First-principles data

We ran DFT-r2SCAN on intermetallic FeNi₇Rh₂ (P1̄, no. 2) and found that its energy of formation is -0.04 eV/atom. We ran DFT-HSE06 on C18H10CrO5 (P-1) and found that its computed band gap is 2.85 eV. We ran DFT-r2SCAN on Sc₂Ir₃PtSi₄ (scandium iridium platinum silicide) (P4̄m2, no. 115) and found that its field gradient Vzz (Sc) is 3.06 ×10²¹ V/m², its field gradient's asymmetry (Sc) is 0.11, its quadrupole coupling size (Sc) is 16.3 MHz and its highest NQR line (Sc) is 3.49 MHz. We ran DFT-r2SCAN on intermetallic Zr₂TiGa (P4/mmm, no. 123) and found that its elastic constant (C11) is 140 GPa, its elastic constant (C12) is 69.4 GPa, its elastic constant (C13) is 88.1 GPa, its elastic constant (C33) is 154 GPa, its elastic constant (C44) is 72.2 GPa and its elastic constant (C66) is 45.7 GPa. We ran r2SCAN+rVV10 on Rb3HClF (P21/m) and found that its electron mass (normal to the ab plane) is 0.54 m_e, its electron mass (along b) is 0.57 m_e and its electron mass (along a) is 0.81 m_e. When Sc4Rh3Cu (P4/mmm) is calculated with DFT-r2SCAN, the elastic constant (C11) is 229 GPa, the elastic constant (C12) is 82.4 GPa, the elastic constant (C13) is 90.8 GPa, the elastic constant (C33) is 204 GPa, the elastic constant (C44) is 55.3 GPa and the elastic constant (C66) is 51.3 GPa. When Nb14IrPt (Cmmm) is calculated with DFT-r2SCAN, the width of hyperbolic range is 0.00 eV and the mean interband ε2 from 800 to 2500 nm is 65. We ran DFT-r2SCAN on intermetallic Ba₂Ag₁₂Al₅ (R3̄m, no. 166) and found that its energy of formation is -0.16 eV/atom. We ran r2SCAN+rVV10 on Cs₂HgZn₂Br₆ (cesium mercury zinc bromide) (P1̄, no. 2) and found that its computed band gap is 3.98 eV. We ran DFT-r2SCAN on intermetallic Co₇Ir₃ (C2/m, no. 12) and found that its resistivity times mean free path along worst axis is 9.58 ×10⁻¹⁶ Ω m² and its spin polarisation of current is 11 %. We ran DFT-r2SCAN on YScMg14 (P4/mmm) and found that its computed band gap is 0.00 eV. When intermetallic Y₅Au₄In (P4/mmm, no. 123) is calculated with DFT-r2SCAN, the plasma frequency is 4.49 eV, the rms Fermi velocity is 5.72 ×10⁵ m/s, the resistivity times mean free path is 14.7 ×10⁻¹⁶ Ω m², the lowest plasma frequency is 4.00 eV, the highest plasma frequency is 4.72 eV and the resistivity times mean free path along best axis is 13.2 ×10⁻¹⁶ Ω m². When SrPd4Sn6 (I-42m) is calculated with DFT-r2SCAN, the interband ε2 (3 eV) is 11 and the interband ε2 (5 eV) is 6.1. When RhV₂Se₄ (rhodium vanadium selenide) (C2/m, no. 12) is calculated with DFT-r2SCAN, the resistivity times mean free path along worst axis is 53.4 ×10⁻¹⁶ Ω m². When Ca₂Pd₄AuSb₃ (calcium palladium gold antimonide) (P4̄m2, no. 115) is calculated with DFT-r2SCAN, the states at the Fermi level is 0.50 per eV per atom. When ZnNi₂IrO₆ (zinc nickel iridium oxide) (R3, no. 146) is calculated with r2SCAN+U, the mean Bader basin volume (Zn) is 8.9 Å³, the mean Bader basin volume (Ni) is 8.5 Å³, the mean Bader basin volume (Ir) is 10.8 Å³ and the mean Bader basin volume (O) is 10.9 Å³.